DFT results

RPBE at r²SCAN's lattice run on C-type scandium(III) oxide, H_{i} defect, charge -1, C3 symmetry finished: average distance between the defect H and its 3 neighbouring Sc atoms in a supercell of 80 lattice sites sampled at a single k-point = 2.093 angstrom